First-principles data

C₄H₉Cl₂F₃O₃PSSb [No. 14] was studied in rVV10, where its theoretical minimum vertical band gap equals 3.836 eV.